According to optB86b-vdW, CNb₂Si (P6₃/mmc) (with the lattice vectors of Nb₂AlC) has a density of states within about 0.2 eV of the Fermi energy of 0.561 states/eV per atom.

According to MACE-MPA-0 (machine-learned potential), Al₅Ni₄ (P1̄) has a mean atomic volume of 12.6 Å³/atom.

At the OFR2 level, FeGeMn (P6₃/mmc) shows a density of states within about 0.2 eV of the Fermi energy of 0.593 states/eV per atom, a spin polarization near the Fermi level of -2.24 % and a maximum local spin moment of 2.553 μB.

At the PBEsol level, Ba₂IKO₆ (R3̄) shows a theoretical minimum vertical band gap of 3.135 eV.